Computed values

## Pd2TaAl in P4/mmm, tetragonal
r²SCAN results
R(450 nm): 36 %
R(550 nm): 52 %
R(633 nm): 60 %
R(650 nm): 60 %

## Fe3Pd12Pt in P4/mmm, tetragonal
r²SCAN results
magnitude of ms(Fe) with SOC: 3.56 Bohr magnetons
magnitude of ms(Pt) with SOC: 0.17 Bohr magnetons
total spin moment M_spin with spin–orbit coupling (SOC): 14.22 μB per formula unit

## Tl2CaPbI6 in R3
r²SCAN+rVV10 results
E_f: -1.02 eV/atom

## Y4BiSbSe2 in P2/m, monoclinic
r²SCAN+rVV10 results
real permittivity ε′ at 633 nm: 5.6
imaginary part of the dielectric constant at a wavelength of 633 nm: 6.3

## BaCuSi2As3 in Pnma
r²SCAN results
Cu quadrupolar coupling constant CQ (absolute value): 29.1 MHz
maximum copper nuclear quadrupole resonance (NQR) frequency: 14.6 MHz
principal EFG component Vzz at the Si site: -2.42 ×10²¹ V/m²
Si quadrupolar asymmetry parameter ηQ: 0.26

## Ag5Bi2F12 in C2/m, monoclinic
r²SCAN results
m*_DOS (electrons): 4.9 m₀
effective conduction band density of states (300 K): 2.7e+20 cm⁻³
energy distance to the next-lowest conduction band with the same spin orientation: 0.84 eV
separation between the spin-up and spin-down conduction band minima: 0.89 eV
hole effective mass: 5.0 m₀
hole density-of-states effective mass: 6.7 m₀

## AmTiSbO6 in P312, trigonal
r²SCAN results
calculated Eg (direct): 0.66 eV
calculated band gap with SOC: 0.29 eV

## Sr2CaMgSe4 in P2/m, monoclinic
r²SCAN+rVV10 results
V/N: 26.6 Å3/atom